Computed values

| Crystal | Symmetry | System | Theory | Remark | Result |
|---|---|---|---|---|---|
| Sc4Au2HgAl | C2/m | - | PBEsol | - | mean density of states in a window of roughly ±0.4 eV centred on E_F 0.817 states/eV per atom |
| C₃Hf₃N₂Ti₂ | R3m, #160 | neutral C vacancy defect (site 3 of 3), 40 atoms per supercell | BEEF-vdW | - | mean density of states in a window of roughly ±0.4 eV centred on E_F 0.292 states/eV per atom |
| Mg2Rh5AlB2 | P4/mbm | Ni substituting for Rh (4-fold site), 5% Ni | PBEsol | - | mean density of states in a window of roughly ±0.4 eV centred on E_F 0.279 states/eV per atom |
| AgBiPd₂ | P4/mmm, #123 | - | LDA | doubtful | mean density of states in a window of roughly ±0.4 eV centred on E_F 0.409 states/eV per atom |
| SrNi2Al9 | P6/mmm | neutral Ni vacancy, 24-atom cell | rSCAN | - | mean density of states in a window of roughly ±0.4 eV centred on E_F 0.310 states/eV per atom |
| Ir₃Sc₂Ti₂ | C2/m, #12 | - | r2SCAN | - | mean density of states in a window of roughly ±0.4 eV centred on E_F 0.396 states/eV per atom |
| B₂GeV₅ | I4/mcm, #140 | neutral O in an interstitial position, 32 atoms per supercell | HSE06 | - | mean density of states in a window of roughly ±0.4 eV centred on E_F 0.300 states/eV per atom |
| Ba₃Ge₂In₂ | Immm, #71 | - | LDA | - | mean density of states in a window of roughly ±0.4 eV centred on E_F 0.448 states/eV per atom |
| HfZrCN | P3m1 | S substituting for N (site 1 of 3), 1 in 9 | r2SCAN | - | mean density of states in a window of roughly ±0.4 eV centred on E_F 0.227 states/eV per atom |
| Au2InAl3 | P-4m2 | neutral Au-on-In antisite, 24-atom cell | r2SCAN+D3(BJ) | - | mean density of states in a window of roughly ±0.4 eV centred on E_F 0.304 states/eV per atom |
| Cd₃In | P4/mmm, #123 | ε_biaxial = +0.8%, strain plane (001) | MS-PBEl | - | mean density of states in a window of roughly ±0.4 eV centred on E_F 0.329 states/eV per atom |
| Bi₃Pd₁₂Pt | P4/mmm, #123 | - | MS0 | - | mean density of states in a window of roughly ±0.4 eV centred on E_F 0.779 states/eV per atom |
| HfNb₂Sn₂Zr | I4mm, #107 | neutral Hf vacancy defect, 30 atoms per supercell | HISS | - | mean density of states in a window of roughly ±0.4 eV centred on E_F 0.509 states/eV per atom |
| barium bismuthate | P1̄, #2 | Sb at the Bi position (site 2 of 2), 1/6 substitution | HSE06 | - | mean density of states in a window of roughly ±0.4 eV centred on E_F 0.001 states/eV per atom |
| AsC₂Hf₄In | P6̄m2, #187 | - | r2SCAN | - | mean density of states in a window of roughly ±0.4 eV centred on E_F 0.360 states/eV per atom |
| BaCaGe₄Rh₆ | P6/mmm, #191 | - | HSEsol | doubtful | mean density of states in a window of roughly ±0.4 eV centred on E_F 0.290 states/eV per atom |
| Sr2Au5Al5 | Pmmm | - | r2SCAN-L | - | mean density of states in a window of roughly ±0.4 eV centred on E_F 0.376 states/eV per atom |
| Fe₁₂Pd₃Pt | Im3̄m, #229 | - | PBEsol | - | mean density of states in a window of roughly ±0.4 eV centred on E_F 1.188 states/eV per atom; spin polarization near E_F -40.47 %; highest spin magnetic moment among all atomic sites 2.702 μB |
| γ-CuTi | - | Ta at the Ti position, 1/16 substitution | r2SCAN+rVV10 | - | mean density of states in a window of roughly ±0.4 eV centred on E_F 0.537 states/eV per atom |
| HfMgMnSe₄ | Imma, #74 | - | BEEF-vdW | doubtful: the average over energy may be far from the value at the Fermi level itself, and can even change the other way | mean density of states in a window of roughly ±0.4 eV centred on E_F 0.160 states/eV per atom |
| Pd₁₄SnTi | P4/mmm, #123 | - | r2SCAN | - | mean density of states in a window of roughly ±0.4 eV centred on E_F 0.932 states/eV per atom |
| PtRh₂Ru₇ | P6̄m2, #187 | Ag at the Ru position (site 3 of 4), Ag doping level: 4.76% | MGGAC | - | mean density of states in a window of roughly ±0.4 eV centred on E_F 1.026 states/eV per atom |
| Cr3Si-type Mo₃Sn | - | Sc at the Mo position, 1/24 substitution | PBEsol | - | mean density of states in a window of roughly ±0.4 eV centred on E_F 0.557 states/eV per atom |
| AgAu₂Ba₆Pd | R3, #146 | neutral Ba vacancy defect (site 2 of 2), 30 atoms per supercell | r2SCAN | - | mean density of states in a window of roughly ±0.4 eV centred on E_F 0.689 states/eV per atom |